First-principles data

Sc4FeCo3 [I4/mmm] | OFR2 | DOS within ~0.4 eV of E_F: 0.706 states/eV per atom